First-principles data

When F on O's site in amorphous In-Ga-Zn oxide (In:Ga:Zn = 3:2:1) (at an O site originally bonded to Ga at 1.97 Å, In at 2.12 Å, In at 2.19 Å, In at 2.22 Å, Fermi level at the conduction band minimum, against ½F2 and ½O2) is calculated with HISS (remark: a learned potential made the glass; not checked against measurements; one site in one model), the energy required to form the defect in charge state +1 is -0.76 eV and the energy required to form the defect in charge state -1 is 1.74 eV.
When single Mn atom on a freestanding 1L graphene sheet with no defects is calculated with RPBE on r2SCAN+rVV10 geometries (remark: the same calculation in r2SCAN+rVV10 missed its lab check; may not be converged), the binding energy at the global-minimum site with respect to the free atom, positive if bound is -0.24 eV and the transition-state energy relative to the isolated atom, for passage through the sheet is 7.37 eV.
When the etch step (*O)SiF3 + CH3F(g) → *OCH3 + SiF4(g) (CH3F breaking the last Si-O back bond; once the site has reacted with 2 HF) on α-cristobalite SiO2(101) at a surface fluorine density of 4.9 nm⁻² (1.63 nm² cell) is calculated with transition-state theory on r2SCAN+rVV10 (remark: this method missed its lab check on barriers), the common logarithm of the reaction frequency per free site in s⁻¹ at 25 °C, gas supplied at 1 Torr is -38.7, the common logarithm of the reaction frequency per free site in s⁻¹ at 250 °C, gas supplied at 1 Torr is -21.6, the common logarithm of the reaction frequency per free site in s⁻¹ at 600 °C, gas supplied at 1 Torr is -12.2, the log10 of the rate constant (s⁻¹) from the adsorbed state at 25 °C is -35.0, the log10 of the rate constant (s⁻¹) from the adsorbed state at 250 °C is -15.1 and the log10 of the rate constant (s⁻¹) from the adsorbed state at 600 °C is -4.5.
When N2H4 adsorbed on the Ir (111) facet is calculated with detailed balance with unit sticking on RPBE//rev-vdW-DF2 (remark: the same calculation in rev-vdW-DF2 missed its lab check on binding energies), the log10 of the desorption rate constant in s⁻¹ at 200 °C is 10.3, the log10 of the desorption rate constant in s⁻¹ at 300 °C is 11.4 and the log10 of the desorption rate constant in s⁻¹ at 400 °C is 12.2.
We ran a collision-limit estimate on PBE0-D3(BJ) with Lindemann falloff on the gas-phase reaction cyclo[C(CH2CH3)CH2CH2CHCHCH] → cyclo[C(CH2)CH2CH2CHCHCH] + CH3 (remark: not checked against measurements) and found that its log10 of the upper limit to the rate constant in s⁻¹ at 300 °C in 100 Pa of N2 is -6.0.
When gaseous Ni(acac)2⁺ (doublet, cation of: bis(acetylacetonato)nickel) is calculated with r2SCAN-D4//ωB97X-D3(BJ) (remark: a ground state's spin is unsure), the electronic energy of the quartet relative to the doublet is 0.61 eV.
We ran r2SCAN ΔSCF on r2SCAN+rVV10 geometries on a Br atom (in Br3Ti; bonded to Ti, and to Si of the surface; one of 2 alike) of reacted TiBr4 (split into Br3Ti (on Si) and Br (on Si)) on bare Si(100) slab with p(2×2) dimer buckling (coverage 0.85 per nm²) (remark: not checked against measurements; other products may be lower) and found that its ΔBE(Br 3d5/2) vs. Br bonded to Ti in TiBr4(g) is -1.12 eV, its initial-state part of BE(Br 3d5/2) − BE(3d5/2 of Ti-bonded Br in TiBr4 gas) is 0.75 eV and its final-state term of ΔBE(Br 3d5/2) vs. gas-phase TiBr4 (reference Br bonded to Ti) is -1.87 eV.
We ran RPBE//rev-vdW-DF2 on NBN(ads) → BN(ads) + N(ads) on the Ru(10-15) surface (remark: not checked against measurements) and found that its reaction energy at infinite separation of the adsorbed species is -0.67 eV.
When a defect pair of a Nb atom occupying a Ti lattice site and a Ti vacancy defect (Nb_Ti–Vac_Ti) in C54 titanium disilicide (Fddd, no. 70) (in the lowest form on its migration path) is calculated with r²SCAN (remark: a rival form or path lies close; not checked against measurements), the relaxation volume ΔV_rel is -1.7 Å^3.
When the reaction [C4H10O3Si]H* + MoO2Cl2 → [C4H10O3Si]MoO2Cl* + HCl at a full inhibitor layer of butyltrihydroxysilane (bound by Si(nBu)(OH)3 + NH2* → SiC4H11O3* + NH3; 3.4 per nm²) on amorphous Si3N4 with surface densities of 4.3 NH2 and 4.3 NH per nm² (1.16 nm² cell) is calculated with ωB97M-V//r2SCAN+rVV10 (remark: not checked against measurements; its edge-sharing tetrahedra may be unusually reactive; one patch of a glass that a learned potential made; the separated products may be too high; the slab has a lower form), the reaction energy from the separated reactants to the separated products is -0.05 eV.
When perovskite SrHfO3 ((111) film at -2% biaxial strain, space group P21/c) is calculated with LDA (remark: not checked against measurements), the theoretical band gap is 4.11 eV.
When gaseous FeOF2⁺ (cation of: difluorooxoiron) is calculated with ωB97M-V//ωB97X-D3(BJ) (remark: a ground state's spin is unsure; spin-contaminated), the spin multiplicity of the lowest electronic state is 4.
We ran r²SCAN on an ordered alloy with Fe on 1 of 8 Al sites in AlN (P63mc) (wurtzite structure, neutral Al7FeN8 cell of symmetry P3m1, in shear on (10-10) along [-12-10], other stresses relaxed) and found that its shear-induced dilatation at 1.4% shear strain is 0.0 %, its shear-induced dilatation at 3.5% shear strain is 0.0 %, its shear-induced dilatation at 7% shear strain is -0.1 %, its shear-induced dilatation at 10.5% shear strain is -0.4 %, its shear-induced dilatation at 14% shear strain is -0.7 % and its shear-induced dilatation at 17.5% shear strain is -1.2 %.
We ran r²SCAN on an O atom (bonded to 2 In, 1 Ga and 1 Zn; 3.90 Å from the defect) at interstitial H (charge +1; as a hydroxyl; nearest metals Ga at 2.4 Å, Zn at 2.7 Å, In at 2.7 Å, Ga at 2.8 Å and In at 3.0 Å) in amorphous oxide with a metal composition of In:Ga:Zn = 1:2:1 (remark: not checked against measurements; a learned potential made the glass; without the cell's charged background, about 0.2 eV higher per unit of positive charge; with the core hole its sign may differ) and found that its O 1s XPS binding energy shift (initial-state approximation) referenced to the mean of all O sites in the defect-free film is 0.73 eV and its O 1s binding energy shift in the initial-state approximation, relative to the same atom without the defect is 0.15 eV.
We ran rev-vdW-DF2 on the reaction Mo(PhEt)* → Mo* + PhEt* on Mo(321) (PhEt: ethylbenzene) (remark: this method puts whole depositions too far uphill) and found that its reaction energy at infinite separation of the adsorbed species is 0.16 eV.
When the reaction TiBr4* + Al* → TiBr3* + AlBr* on Al-terminated Al3Ti(110) is calculated with optB88-vdW//rev-vdW-DF2 (remark: this method puts whole depositions too far uphill; the program warned about an electronic state), the reaction energy at infinite separation of the adsorbed species is -0.04 eV.
When gas-phase CHFClI fragmenting into CHFCl and atomic iodine is calculated with B2GP-PLYP-D3(BJ)//ωB97X-D3(BJ) (remark: not checked against measurements), the bond strength (BDE, 0 K) is 2.00 eV.
We ran GGA-PBEsol on interstitial H in Ta (Im-3m) (in the lowest form on its migration path) (remark: this method missed its lab check) and found that its relaxation volume ΔV_rel is 2.7 Å^3.
We ran r2SCAN+rVV10 on the reaction Sr-O + H2O → Sr-OH + H-O of one molecule with one Sr-O bond in SrTiO3 (amorphous) (at one 2.59 Å bond picked as typical, with the attacked Sr bonded to 7 O, and the leaving O to 1 Ti and 3 Sr at angles of 89°, 97° and 110° to the bond, in the product) (remark: a learned potential made the glass; other bonds change too; the attacked bond doesn't fully break) and found that its Bader effective charge of the Sr being attacked is 1.62 e, its Bader charge on the leaving O atom is -1.36 e, its net atomic charge of the molecule's O from Bader analysis is -1.32 e and its Bader charge q(H) of the transferred atom is 0.63 e.
When Pnma Rh2Si(010) roughened by 0.5 monolayer of its own atoms on random lattice sites (mean of 2 samples, 80 Å² surface cell) is calculated with PBEsol + Boltzmann transport (remark: the same calculation in r2SCAN missed its lab check on pure metals; a wider cell would probably scatter more), the fraction of drift momentum lost in surface scattering, 1 - p (0 if specular) is 0.680, the surface-scattering contribution to the resistivity–thickness product per surface, thick-film limit, averaged over current directions is 15.44 μΩ cm nm, the surface-scattering contribution to the resistivity–thickness product per surface, thick-film limit, current along [100] is 20.65 μΩ cm nm and the surface-scattering contribution to the resistivity–thickness product per surface, thick-film limit, current along [001] is 10.26 μΩ cm nm.
We ran B2GP-PLYP-D3(BJ)//ωB97X-D3(BJ) on the gas-phase dissociative electron attachment e⁻ + WOCl4(PMe3) → WOCl3(PMe3)⁻ + Cl (remark: not checked against measurements) and found that its thermodynamic threshold energy at 0 K is 0.65 eV.
When TiO2 anatase ((001) film at -2% biaxial strain, space group I41/amd) is calculated with GGA-PBEsol (remark: not checked against measurements), the strain energy with respect to the stress-free structure is 23.5 meV per formula unit and the average in-plane normal stress (positive in tension) is -5.4 GPa.
We ran r2SCAN+rVV10 on a freestanding (011)-oriented Hf0.5Zr0.5O2 thin film 8 cation layers thick, cut from the ferroelectric orthorhombic Pca2_1 phase (polar axis c, Hf and Zr in alternate planes, 1×2 cell, with 3 × (OH⁻ added on the positive face and H⁺ added on the negative face) per 75 Å² cell) (remark: not checked against measurements; it may have no barrier to the lower form; sensitive to the arrangement of H; only metastable; the k-mesh can miss a band edge) and found that its electron affinity E_vac − E_C (bulk E_C, surface with positive bound polarization charge) is 2.26 eV and its EA (bulk band edge, negative polar face) is 2.18 eV.
We ran DD-r2SCAN on a S atom occupying an O lattice site (S_O) in monoclinic zirconia (on the O site with 3 Zr neighbours at a mean 2.09 Å, net spin 0 μB at charge +2 and 1 μB at charge +1) (remark: it has rearranged away from the named sites; a lower electronic state was found; one charge is never the lowest (negative U); the carrier changes its orbital on the way; such barriers missed their lab check, and real ones can be far lower) and found that its Marcus barrier for electron capture in charge state +2 is 0.06 eV.